Relaxed structures from a DFT study of interstitial La at the perfect 60° dislocation in Si (Fd-3m)

They can include metastable forms and reference structures, such as a clean host or a free molecule. Learned potentials proposed many of the starting structures, and made any amorphous part.

The defect in the dipole's cell (LaSi576, charge +1), relaxed in r2SCAN:
577
Lattice="18.2425 -18.9558 -1.0481 21.6862 18.9558 0.6063 0 0 15.3992" pbc="T T T"
Si 23.785 -0.41 -0.174
Si 17.612 -2.759 -0.061
Si 25.908 0.476 -0.113
Si 19.838 -16.197 0.012
Si 22.12 -15.4 0.023
Si 15.464 -3.596 0.007
Si 22.061 -3.565 -0.025
Si 24.259 -2.747 0.004
Si 15.493 -15.427 0.064
Si 15.639 -13.078 0.135
Si 22.277 -13.032 0.071
Si 24.549 -12.27 0.112
Si 17.844 -12.248 0.087
Si 17.884 -9.89 0.106
Si 24.589 -9.876 0.108
Si 20.093 -9.087 0.082
Si 13.493 -6.832 0.144
Si 20.033 -6.725 0.051
Si 26.833 -6.652 0.121
Si 15.633 -5.948 0.086
Si 22.241 -5.929 0.051
Si 29.099 -3.322 0.127
Si 11.295 -3.181 0.139
Si 13.537 -9.149 0.174
Si 26.845 -9.077 0.167
Si 29.091 -5.77 0.189
Si 11.338 -9.877 0.342
Si 10.893 -0.932 0.329
Si 31.564 -2.644 0.352
Si 32.249 -0.335 0.434
Si 9.125 -6.143 0.48
Si 38.828 -0.42 0.52
Si 34.525 0.405 0.511
Si 6.912 -6.785 0.603
Si 9.142 -3.857 0.585
Si 34.96 2.738 0.73
Si 4.997 -2.747 0.755
Si 30.801 3.84 0.894
Si 33.026 6.774 0.881
Si 5.443 -0.412 0.968
Si 7.715 0.311 1.036
Si 1.171 0.416 0.977
Si 30.813 6.127 0.997
Si 8.404 2.62 1.133
Si 28.595 9.864 1.139
Si 29.057 0.897 1.189
Si 28.647 3.154 1.332
Si 10.841 3.292 1.341
Si 10.84 5.745 1.296
Si 26.438 6.81 1.332
Si 13.087 9.063 1.316
Si 26.398 9.13 1.305
Si 24.306 13.064 1.349
Si 17.672 5.917 1.433
Si 24.29 5.944 1.395
Si 13.093 6.637 1.36
Si 19.884 6.713 1.432
Si 19.835 9.076 1.402
Si 15.342 9.87 1.374
Si 22.046 9.881 1.375
Si 22.098 12.239 1.396
Si 15.393 12.267 1.37
Si 17.673 13.027 1.416
Si 24.466 15.416 1.419
Si 15.616 2.729 1.495
Si 22.296 2.751 1.544
Si 17.823 3.552 1.515
Si 24.443 3.592 1.483
Si 17.887 15.393 1.487
Si 20.159 16.193 1.491
Si 13.969 -0.455 1.673
Si 20.518 -0.413 1.73
Si 16.106 0.392 1.662
Si 22.693 0.409 1.744
Si 27.184 -0.307 1.777
Si 18.767 -15.397 1.944
Si 18.731 -3.57 1.883
Si 25.529 -3.504 1.938
Si 14.363 -2.805 1.924
Si 20.91 -2.761 1.875
Si 16.531 -16.234 1.968
Si 18.931 -13.037 2.001
Si 21.169 -12.237 1.996
Si 21.214 -9.87 2.005
Si 16.79 -9.097 2.036
Si 23.452 -9.082 2.022
Si 16.727 -6.745 2.012
Si 23.408 -6.702 1.984
Si 18.909 -5.929 1.967
Si 25.643 -5.888 2.022
Si 12.356 -3.909 2.044
Si 27.781 -2.624 1.992
Si 14.578 -12.26 2.067
Si 14.607 -9.924 2.095
Si 27.972 -9.92 2.111
Si 30.23 -6.62 2.14
Si 12.43 -6.19 2.121
Si 32.521 -5.879 2.247
Si 10.234 -9.162 2.305
Si 32.653 -3.494 2.294
Si 31.201 0.708 2.261
Si 10.225 -6.862 2.366
Si 35.006 -2.759 2.352
Si 35.518 -0.43 2.434
Si 8.127 -2.951 2.545
Si 37.787 0.385 2.453
Si 5.866 -5.966 2.551
Si 5.943 -3.639 2.647
Si 33.965 3.618 2.671
Si 10.847 -0.899 2.773
Si 31.762 2.937 2.76
Si 34.059 5.947 2.775
Si 2.21 -0.399 2.901
Si 4.493 0.405 2.938
Si 8.57 -0.669 2.957
Si 4.963 2.743 2.995
Si 29.717 6.825 2.973
Si 29.697 9.129 3.035
Si 7.306 3.466 3.06
Si 7.422 5.857 3.093
Si 27.553 6.043 3.237
Si 9.709 6.6 3.197
Si 11.96 9.902 3.222
Si 25.31 9.928 3.226
Si 12.147 2.627 3.321
Si 14.283 5.881 3.306
Si 16.516 6.698 3.345
Si 23.184 6.735 3.317
Si 16.479 9.079 3.309
Si 23.134 9.087 3.294
Si 18.72 9.862 3.327
Si 18.776 12.23 3.338
Si 25.347 12.256 3.259
Si 21.019 13.03 3.333
Si 25.555 2.798 3.416
Si 14.392 3.498 3.384
Si 21.164 3.563 3.448
Si 27.647 3.715 3.364
Si 21.002 5.921 3.363
Si 21.216 15.389 3.401
Si 23.455 16.219 3.378
Si 12.685 0.308 3.502
Si 18.982 2.753 3.462
Si 17.209 -0.421 3.63
Si 19.37 0.407 3.624
Si 23.913 -0.395 3.683
Si 26.08 0.488 3.694
Si 15.468 -3.602 3.849
Si 22.091 -3.557 3.81
Si 17.609 -2.765 3.791
Si 24.31 -2.743 3.832
Si 19.831 -16.196 3.858
Si 15.477 -15.428 3.9
Si 22.112 -15.394 3.869
Si 22.274 -13.028 3.918
Si 17.843 -12.25 3.934
Si 20.096 -9.085 3.928
Si 20.039 -6.721 3.895
Si 15.63 -5.956 3.94
Si 22.251 -5.923 3.894
Si 11.218 -2.999 3.855
Si 15.633 -13.075 3.971
Si 24.546 -12.266 3.958
Si 17.884 -9.89 3.953
Si 24.589 -9.874 3.955
Si 26.844 -9.076 4.015
Si 13.504 -6.874 4.048
Si 26.833 -6.651 3.969
Si 29.085 -5.765 4.034
Si 29.078 -3.316 3.985
Si 13.54 -9.183 4.052
Si 11.334 -9.904 4.196
Si 31.512 -2.643 4.199
Si 32.088 -0.314 4.197
Si 9.134 -6.096 4.318
Si 34.428 0.411 4.323
Si 6.922 -6.759 4.444
Si 9.134 -3.798 4.411
Si 38.824 -0.43 4.362
Si 5.03 -2.749 4.622
Si 34.935 2.736 4.559
Si 33.016 6.743 4.736
Si 1.15 0.419 4.815
Si 30.807 3.783 4.768
Si 5.55 -0.424 4.858
Si 30.803 6.082 4.86
Si 7.89 0.29 4.975
Si 8.439 2.627 4.993
Si 28.599 9.888 4.983
Si 26.428 6.847 5.131
Si 26.397 9.16 5.128
Si 10.858 3.301 5.2
Si 10.847 5.751 5.15
Si 24.292 5.952 5.235
Si 13.096 6.64 5.212
Si 13.087 9.064 5.167
Si 15.343 9.865 5.228
Si 22.046 9.881 5.227
Si 22.1 12.24 5.248
Si 15.393 12.257 5.229
Si 24.313 13.06 5.21
Si 15.604 2.728 5.342
Si 28.724 2.974 5.317
Si 24.438 3.6 5.32
Si 17.667 5.915 5.285
Si 19.881 6.71 5.284
Si 19.834 9.075 5.254
Si 17.668 13.019 5.266
Si 17.844 15.384 5.32
Si 24.493 15.414 5.283
Si 20.13 16.185 5.327
Si 22.294 2.757 5.383
Si 17.817 3.547 5.365
Si 13.836 -0.501 5.496
Si 16 0.38 5.497
Si 22.701 0.415 5.547
Si 20.536 -0.411 5.555
Si 18.731 -3.573 5.722
Si 20.906 -2.761 5.701
Si 27.243 -0.331 5.682
Si 16.519 -16.23 5.809
Si 18.761 -15.4 5.792
Si 18.928 -13.04 5.85
Si 21.167 -12.241 5.846
Si 23.403 -6.708 5.833
Si 18.916 -5.93 5.814
Si 12.285 -3.739 5.809
Si 25.517 -3.516 5.79
Si 14.368 -2.809 5.763
Si 14.597 -12.274 5.921
Si 21.211 -9.873 5.854
Si 16.796 -9.095 5.885
Si 23.449 -9.087 5.871
Si 16.735 -6.741 5.86
Si 12.382 -6.063 5.937
Si 25.637 -5.896 5.871
Si 27.77 -2.651 5.864
Si 14.625 -9.949 5.953
Si 27.972 -9.915 5.96
Si 30.226 -6.612 5.988
Si 10.238 -9.143 6.143
Si 32.516 -5.868 6.097
Si 32.64 -3.478 6.14
Si 10.217 -6.841 6.205
Si 34.999 -2.754 6.2
Si 35.494 -0.421 6.24
Si 31.396 0.656 6.204
Si 37.776 0.387 6.282
Si 5.883 -5.961 6.407
Si 8.19 -2.951 6.421
Si 29.11 0.858 6.365
Si 5.989 -3.631 6.514
Si 34.013 3.627 6.531
Si 31.827 2.937 6.628
Si 34.076 5.952 6.628
Si 2.186 -0.395 6.724
Si 4.452 0.417 6.744
Si 4.96 2.748 6.833
Si 29.709 6.849 6.811
Si 8.774 -0.727 6.915
Si 7.305 3.481 6.899
Si 7.42 5.867 6.937
Si 29.7 9.149 6.875
Si 9.708 6.607 7.045
Si 27.586 3.876 7.135
Si 27.509 6.162 7.059
Si 23.14 9.089 7.143
Si 11.96 9.908 7.072
Si 25.327 9.906 7.085
Si 25.365 12.243 7.115
Si 12.149 2.595 7.181
Si 25.549 2.822 7.249
Si 14.389 3.486 7.237
Si 14.28 5.871 7.158
Si 21.009 5.919 7.213
Si 16.512 6.693 7.197
Si 23.192 6.738 7.164
Si 16.477 9.073 7.163
Si 18.716 9.86 7.177
Si 18.771 12.228 7.189
Si 21.012 13.027 7.181
Si 21.202 15.386 7.235
Si 23.436 16.223 7.21
Si 18.986 2.752 7.309
Si 21.17 3.559 7.297
Si 17.209 -0.417 7.444
Si 12.749 0.281 7.426
Si 19.384 0.405 7.45
Si 23.804 -0.401 7.516
Si 25.937 0.478 7.479
Si 22.045 -3.567 7.641
Si 17.612 -2.76 7.634
Si 24.236 -2.748 7.642
Si 19.837 -16.198 7.704
Si 22.118 -15.401 7.718
Si 20.031 -6.726 7.745
Si 22.238 -5.93 7.74
Si 15.465 -3.596 7.704
Si 15.5 -15.426 7.763
Si 15.642 -13.076 7.832
Si 22.276 -13.033 7.768
Si 24.548 -12.271 7.809
Si 17.846 -12.248 7.785
Si 17.884 -9.89 7.803
Si 24.587 -9.878 7.806
Si 20.093 -9.088 7.778
Si 13.493 -6.833 7.842
Si 26.829 -6.653 7.818
Si 15.633 -5.949 7.784
Si 11.296 -3.18 7.842
Si 13.537 -9.15 7.871
Si 26.843 -9.078 7.866
Si 29.085 -5.767 7.891
Si 29.071 -3.313 7.857
Si 11.336 -9.88 8.039
Si 10.893 -0.932 8.031
Si 31.547 -2.644 8.085
Si 32.287 -0.343 8.1
Si 9.126 -6.143 8.181
Si 38.826 -0.422 8.204
Si 34.553 0.405 8.208
Si 6.912 -6.786 8.303
Si 9.143 -3.857 8.288
Si 34.968 2.742 8.422
Si 4.997 -2.748 8.454
Si 30.802 3.836 8.589
Si 33.026 6.77 8.575
Si 5.442 -0.412 8.666
Si 7.715 0.31 8.736
Si 1.169 0.416 8.668
Si 30.809 6.126 8.696
Si 29.082 0.889 8.805
Si 8.403 2.62 8.831
Si 28.596 9.864 8.839
Si 28.65 3.134 9.044
Si 10.841 3.291 9.041
Si 10.84 5.744 8.995
Si 26.437 6.812 9.031
Si 13.086 9.059 9.014
Si 26.399 9.132 9.006
Si 24.305 13.065 9.047
Si 17.672 5.916 9.133
Si 24.287 5.949 9.09
Si 13.092 6.634 9.059
Si 19.883 6.713 9.13
Si 19.835 9.076 9.101
Si 15.34 9.869 9.078
Si 22.046 9.88 9.075
Si 22.098 12.238 9.095
Si 15.387 12.266 9.082
Si 17.667 13.026 9.115
Si 24.466 15.417 9.117
Si 15.617 2.727 9.194
Si 22.295 2.754 9.239
Si 17.823 3.551 9.213
Si 24.439 3.6 9.166
Si 17.867 15.394 9.16
Si 20.147 16.192 9.169
Si 13.97 -0.456 9.374
Si 20.521 -0.411 9.422
Si 27.134 -0.314 9.426
Si 16.107 0.391 9.362
Si 22.696 0.412 9.429
Si 18.776 -15.396 9.641
Si 18.735 -3.567 9.576
Si 25.399 -3.522 9.591
Si 14.368 -2.807 9.625
Si 20.914 -2.759 9.559
Si 27.601 -2.693 9.644
Si 16.546 -16.23 9.664
Si 18.934 -13.036 9.699
Si 21.169 -12.24 9.694
Si 21.209 -9.874 9.702
Si 16.795 -9.092 9.734
Si 23.443 -9.091 9.719
Si 16.729 -6.741 9.709
Si 23.39 -6.714 9.678
Si 18.912 -5.926 9.664
Si 25.617 -5.903 9.71
Si 12.36 -3.909 9.745
Si 14.589 -12.249 9.765
Si 14.612 -9.916 9.793
Si 27.966 -9.927 9.81
Si 30.228 -6.632 9.832
Si 12.431 -6.191 9.821
Si 31.337 0.765 9.92
Si 10.234 -9.165 10.003
Si 32.516 -5.865 9.958
Si 32.708 -3.476 9.997
Si 35.033 -2.758 10.042
Si 10.226 -6.864 10.066
Si 35.556 -0.427 10.127
Si 37.811 0.386 10.147
Si 8.126 -2.951 10.246
Si 5.865 -5.965 10.251
Si 5.941 -3.638 10.347
Si 33.999 3.64 10.369
Si 10.846 -0.899 10.475
Si 31.788 2.987 10.471
Si 34.068 5.965 10.472
Si 2.203 -0.399 10.596
Si 4.488 0.404 10.635
Si 8.569 -0.669 10.657
Si 4.959 2.741 10.692
Si 29.715 6.824 10.671
Si 29.696 9.128 10.735
Si 7.303 3.463 10.758
Si 7.418 5.853 10.791
Si 27.551 6.041 10.936
Si 9.706 6.596 10.896
Si 11.958 9.893 10.919
Si 25.309 9.931 10.925
Si 12.147 2.626 11.021
Si 14.284 5.879 11.005
Si 16.517 6.696 11.045
Si 23.184 6.733 11.017
Si 16.48 9.076 11.01
Si 23.134 9.086 10.994
Si 18.72 9.863 11.026
Si 18.776 12.231 11.036
Si 25.346 12.258 10.958
Si 21.017 13.031 11.031
Si 25.533 2.812 11.104
Si 14.392 3.496 11.084
Si 21.163 3.563 11.145
Si 27.633 3.711 11.06
Si 21.001 5.921 11.062
Si 21.204 15.391 11.089
Si 23.445 16.219 11.071
Si 12.686 0.307 11.202
Si 18.982 2.751 11.16
Si 17.212 -0.422 11.329
Si 19.374 0.404 11.322
Si 23.894 -0.398 11.377
Si 26.053 0.505 11.383
Si 22.068 -3.557 11.511
Si 17.62 -2.766 11.493
Si 24.275 -2.745 11.531
Si 19.831 -16.198 11.559
Si 15.534 -15.38 11.6
Si 22.109 -15.4 11.57
Si 22.266 -13.037 11.618
Si 17.862 -12.23 11.634
Si 20.102 -9.078 11.628
Si 20.038 -6.716 11.595
Si 15.633 -5.956 11.64
Si 22.248 -5.923 11.594
Si 15.476 -3.602 11.551
Si 28.817 -3.527 11.632
Si 11.218 -3 11.554
La 29.332 -0.798 11.566
Si 15.659 -13.041 11.672
Si 24.534 -12.283 11.657
Si 17.893 -9.876 11.653
Si 24.566 -9.899 11.654
Si 26.813 -9.114 11.713
Si 13.506 -6.874 11.748
Si 26.776 -6.707 11.665
Si 29.022 -5.892 11.731
Si 13.54 -9.184 11.752
Si 11.334 -9.906 11.896
Si 32.365 -0.266 11.913
Si 9.134 -6.098 12.017
Si 31.788 -2.538 11.951
Si 34.585 0.525 12.034
Si 6.921 -6.759 12.144
Si 9.134 -3.799 12.11
Si 38.828 -0.429 12.066
Si 5.021 -2.748 12.32
Si 35.008 2.821 12.269
Si 33.016 6.741 12.436
Si 1.151 0.419 12.516
Si 30.795 3.782 12.476
Si 5.544 -0.423 12.557
Si 30.799 6.084 12.561
Si 7.885 0.29 12.674
Si 8.436 2.626 12.692
Si 28.598 9.888 12.682
Si 10.846 5.749 12.849
Si 26.425 6.849 12.827
Si 26.395 9.162 12.825
Si 10.856 3.3 12.899
Si 24.291 5.949 12.937
Si 13.096 6.638 12.911
Si 13.088 9.062 12.865
Si 15.343 9.865 12.927
Si 22.047 9.881 12.927
Si 22.099 12.241 12.947
Si 15.396 12.257 12.927
Si 24.311 13.062 12.909
Si 15.606 2.728 13.042
Si 28.707 2.97 13.013
Si 24.43 3.596 13.024
Si 17.669 5.913 12.984
Si 19.882 6.71 12.984
Si 19.834 9.075 12.953
Si 17.672 13.02 12.965
Si 17.859 15.384 13.018
Si 24.482 15.417 12.981
Si 20.136 16.187 13.024
Si 22.286 2.758 13.084
Si 17.819 3.545 13.065
Si 13.838 -0.501 13.196
Si 16.003 0.379 13.197
Si 20.536 -0.413 13.257
Si 22.698 0.416 13.252
Si 18.739 -3.572 13.433
Si 20.917 -2.761 13.42
Si 16.531 -16.224 13.515
Si 18.769 -15.398 13.497
Si 21.168 -12.242 13.548
Si 23.391 -6.714 13.537
Si 18.919 -5.93 13.517
Si 12.287 -3.74 13.507
Si 25.444 -3.527 13.511
Si 14.37 -2.81 13.463
Si 27.124 -0.344 13.466
Si 18.93 -13.038 13.553
Si 14.597 -12.273 13.623
Si 21.208 -9.874 13.557
Si 16.797 -9.094 13.587
Si 23.444 -9.093 13.573
Si 16.736 -6.74 13.562
Si 12.383 -6.065 13.637
Si 25.623 -5.908 13.578
Si 27.673 -2.718 13.585
Si 14.625 -9.948 13.655
Si 27.968 -9.918 13.659
Si 30.23 -6.617 13.691
Si 10.237 -9.146 13.844
Si 32.525 -5.85 13.786
Si 10.217 -6.843 13.904
Si 32.755 -3.458 13.872
Si 35.061 -2.756 13.922
Si 31.402 0.645 13.899
Si 35.523 -0.412 13.965
Si 37.794 0.393 13.994
Si 5.882 -5.96 14.106
Si 8.187 -2.951 14.119
Si 5.985 -3.63 14.211
Si 29.073 0.887 14.156
Si 34.011 3.628 14.237
Si 31.816 2.934 14.329
Si 34.073 5.954 14.333
Si 2.183 -0.395 14.428
Si 4.449 0.417 14.446
Si 4.959 2.748 14.535
Si 29.708 6.848 14.514
Si 8.772 -0.727 14.614
Si 7.303 3.479 14.6
Si 7.417 5.865 14.637
Si 29.699 9.148 14.575
Si 9.706 6.605 14.745
Si 27.568 3.88 14.833
Si 27.505 6.166 14.752
Si 23.14 9.087 14.844
Si 11.961 9.904 14.77
Si 25.326 9.907 14.784
Si 25.364 12.244 14.814
Si 12.149 2.595 14.88
Si 14.388 3.487 14.937
Si 14.28 5.872 14.858
Si 21.009 5.919 14.913
Si 16.513 6.691 14.896
Si 23.194 6.734 14.868
Si 16.478 9.071 14.86
Si 18.717 9.86 14.877
Si 18.774 12.228 14.888
Si 21.013 13.029 14.881
Si 21.197 15.388 14.94
Si 23.431 16.224 14.914
Si 18.986 2.751 15.011
Si 25.538 2.818 14.956
Si 21.17 3.559 15.001
Si 17.21 -0.417 15.145
Si 12.749 0.282 15.124
Si 19.385 0.404 15.154
